Simulation summary

monoclinic Al4CaO8Sr (Pm) by AM05 -> energy of mixing ΔE_mix (reference states: CaAl2O4 and SrAl2O4, both in space group P21/m) 7.362 meV per atom